At the HSE06 level, chalcopyrite MgSiP2 in I-42d shows a calculated smallest direct band-gap energy Eg,dir of 1.97 eV. In the lab, it shows a band gap of 2.03 eV (chalcopyrite).
According to r2SCAN, orthorhombic HfCoH3 in #63 has a ΔHf of -0.40 eV per atom.
At the r2SCAN level, orthorhombic Au2NbSe2 in #44 shows a density of 10.28 g/cm^3, a formation energy ΔEcp relative to the most competing phases of 181 meV per atom, a cohesion energy of 4.09 eV per atom and a DOS at the Fermi level of 0.35 per eV per atom.
At the HSE06 level, HfSnO4 in Cmmm shows a ΔHf of -2.64 eV per atom.
According to G0W0 with the Bethe-Salpeter equation (from r2SCAN), SrBe3O4 in P-62c has a calculated optical gap E_opt from G_0W_0 plus the Bethe-Salpeter equation of 6.11 eV, a lowest direct exciton energy (G0W0+BSE) of 6.11 eV and a calculated Eb of the optical-gap exciton of 0.67 eV.
At the r2SCAN+rVV10 level, tetragonal RbZn2AlAs3 in #131 shows a density of 4.63 g/cm^3, a formation energy ΔEcp relative to the most competing phases of 28 meV per atom, a cohesion energy of 2.91 eV per atom and a DOS at the Fermi level of 0.24 per eV per atom.
According to r2SCAN, cubic Ba4Fe3HfO12 in #204 has a formation energy ΔEcp relative to the most competing phases of 47 meV per atom.
According to PBE, orthorhombic Rb2Ni3Te4 in #69 has a volume per atom of 30.8 Å^3/atom.
According to r2SCAN, trigonal Li2ZrSb2 in #164 has a magnetization M of 0.00 μB/atom.
According to r2SCAN, trigonal ZnWO3(TeO3) in #143 has a calculated VBM–CBM gap of 2.84 eV.
According to PBE, PaUTi in P63/mmc has a ΔHf of 0.00 eV per atom.
At the r2SCAN level, Ba6O5(OH)2 in P1 shows a ΔHf of -2.47 eV per atom.